Computed values

## TiN(111), with a full layer of O in the places of the next N, and H on one O in three, C atom (in C2H6Al; bonded to 3 H and Al; C-Al 1.99 Å) of the adsorbed product of the step O-H* + AlMe3 → O-AlMe2* + CH4, coverage 1.08 per nm²
r2SCAN ΔSCF on r2SCAN+rVV10 geometries results
remark: its lab check passed, but had no case like this; an idealized termination; the product may have lower forms; the hole is probably overscreened in this small cell
BE(C 1s) relative to the Fermi edge with single-line experimental calibration: 284.03 eV

## bare Ta(110), C atom (in C8H13Pt; bonded to H and 2 C, and to 2 Ta of the surface) of reacted Pt(MeCp)Me3 (split into C8H13Pt (on Ta) and CH3 (on Ta)), coverage 0.81 per nm²
RPBE ΔSCF on r2SCAN+rVV10 geometries results
remark: its lab check passed, but had no case like this; other products may be lower
BE(C 1s) relative to the Fermi edge with single-line experimental calibration: 284.08 eV

## α-cristobalite SiO2 (101) with silanol number αOH = 4.9 nm⁻² (single silanols), C atom (in a molecule with no bond to the surface; bonded to 2 H, C and P; one of 3 alike) of intact adsorbed PEt3, adsorbed at a surface density of 0.61 × 10¹⁴ per cm²
HSE06 ΔSCF on r2SCAN+rVV10 geometries results
remark: its lab check passed, but had no case like this
C 1s BE (vs. E_vac of the adsorbate-free surface, one-point calibration to experiment): 290.33 eV

## monoclinic HfO2(-111) fluorinated to 18.3 F atoms/nm², C atom (bonded to 3 H and N; one of 2 alike) of intact adsorbed HNMe2, adsorbed at a surface density of 0.76 × 10¹⁴ per cm²
HSE06 ΔSCF on r2SCAN+rVV10 geometries results
remark: its lab check passed, but had no case like this; the surface is metastable, as it has a lower form; a bond of the surface opens
C 1s BE (vs. E_vac of the adsorbate-free surface, one-point calibration to experiment): 291.68 eV

## bare a-Al2O3 surface, C atom (bonded to 3 H and C) of intact adsorbed EtSH, adsorbed at a surface density of 0.90 × 10¹⁴ per cm²
HSE06 ΔSCF on r2SCAN+rVV10 geometries results
remark: its lab check passed, but had no case like this; one small patch, and a learned potential made the glass; at best metastable, as a reacted form is lower
C 1s BE (vs. E_vac of the adsorbate-free surface, one-point calibration to experiment): 290.99 eV

## (2×1)-reconstructed Si(100) surface with each dimer atom capped by one H, C atom (in C5H7NiO2; bonded to H and 2 C) of the adsorbed product of the step Si-H* + Ni(acac)2 → Si-Ni(acac)* + Hacac, adsorbed at a surface density of 0.85 × 10¹⁴ per cm²
r2SCAN ΔSCF on r2SCAN+rVV10 geometries results
remark: its lab check passed, but had no case like this; the product may have lower forms
C 1s BE (vs. E_vac of the adsorbate-free surface, one-point calibration to experiment): 288.43 eV

## adsorbate-free Cu (100) facet, C atom (bonded to 2 H, C and S) of intact adsorbed EtSH, adsorbed at a surface density of 0.99 × 10¹⁴ per cm²
r2SCAN ΔSCF on r2SCAN+rVV10 geometries results
remark: its lab check passed, but had no case like this
BE(C 1s) relative to the Fermi edge with single-line experimental calibration: 285.53 eV

## bare AlN(10-10), C atom (bonded to 3 H and N; one of 4 alike) of intact adsorbed Hf(NEtMe)4, coverage 0.59 per nm²
PBEsol ΔSCF on r2SCAN+rVV10 geometries results
remark: its lab check passed, but had no case like this; partly dissociated, with a bond stretched by over 18%; at best metastable, as a reacted form is lower
C 1s BE (vs. E_vac of the adsorbate-free surface, one-point calibration to experiment): 290.26 eV

## bare W(110), C atom (bonded to 3 H and C; one of 2 alike) of intact adsorbed AlMe2(OiPr), coverage 0.88 per nm²
r2SCAN ΔSCF on r2SCAN+rVV10 geometries results
remark: its lab check passed, but had no case like this; at best metastable, as a reacted form is lower
BE(C 1s) relative to the Fermi edge with single-line experimental calibration: 284.76 eV

## adsorbate-free Ru (0001) facet, C atom (bonded to 2 H, O and C; one of 4 alike) of intact adsorbed Hf(OEt)4, adsorbed at a surface density of 0.63 × 10¹⁴ per cm²
RPBE ΔSCF on r2SCAN+rVV10 geometries results
remark: its lab check passed, but had no case like this
BE(C 1s) relative to the Fermi edge with single-line experimental calibration: 285.79 eV

## pristine (10-10)-oriented slab of wurtzite-phase ZnO, C atom (in C5HF6O2; bonded to H and 2 C) of reacted hexafluoroacetylacetone (enol) (split into C5HF6O2 (on Zn) and H (on O)), adsorbed at a surface density of 0.75 × 10¹⁴ per cm²
r2SCAN ΔSCF on r2SCAN+rVV10 geometries results
remark: its lab check passed, but had no case like this; other products may be lower
C 1s BE (vs. E_vac of the adsorbate-free surface, one-point calibration to experiment): 289.91 eV

## clean (001)-oriented C54 TiSi2 surface, C atom (in C6H18HfN3; bonded to 3 H and N; C-N 1.45 Å) of reacted HfCp(NMe2)3 (split into C6H18HfN3 (on Si and Ti) and C5H5 (on Ti)), adsorbed at a surface density of 0.64 × 10¹⁴ per cm²
r2SCAN ΔSCF on r2SCAN+rVV10 geometries results
remark: its lab check passed, but had no case like this; the thin slab distorts; the surface is metastable, as it has a lower form; other products may be lower; the hole is probably overscreened in this small cell; a charge-transfer final state, so the main line may lie higher
BE(C 1s) relative to the Fermi edge with single-line experimental calibration: 286.38 eV